Calculated properties

- Pt$_5$Ga$_3$ in Pbam, No. 55: r2SCAN nearest neighbours (Pt–Ga) 2.54 Å
- Y$_3$Ir$_3$In$_2$Sn in Amm2, No. 38: r2SCAN nearest neighbours (Ir–Sn) 2.70 Å, nearest neighbours (Ir–In) 2.78 Å, nearest neighbours (Y–Ir) 2.98 Å
- monoclinic ErP$_5$O$_{14}$: r2SCAN nearest neighbours (P–O) 1.46 Å, nearest neighbours (Er–O) 2.25 Å
- LaSc2 in P-3m1: r2SCAN nearest neighbours (Sc–Sc) 3.24 Å, nearest neighbours (La–La) 3.42 Å